{"formula": "triclinic ordered AlGaSe2Te0.5S0.5", "sg": "P1", "xc": "PBEsol", "enthalpy of mixing ΔH_mix from the Pmm2 end members Ga4Se4TeS and Al4Se4TeS [meV per atom]": 1.700}